Simulation summary

We ran MACE-MPA-0 (machine-learned potential) on Ba2SrTi3O9 in Cmmm (at 10 GPa) and found that its cell volume per atom is 12.2 A^3/atom.
We ran GGA-PBE on Ga₂Al₂P₃As in Amm2, no. 38 and found that its largest Al–ligand distance in the first coordination shell is 2.439 angstrom.
When YFe₂CoH₆ in Amm2, no. 38 (on the lattice of YV2CoH6) is calculated with GGA-PBE, the density of states within about 0.2 eV of the Fermi energy is 0.553 states/eV per atom, the degree of spin polarisation around E_F is -44.70 % and the maximum atom-resolved spin moment is 2.645 μ_B.
We ran DFT-LDA on cubic perovskite SrNbO₃ in Pm3̄m, no. 221 (+0.5% biaxial strain in the (001) plane) and found that its density of states within about 0.2 eV of the Fermi energy is 0.250 states/eV per atom.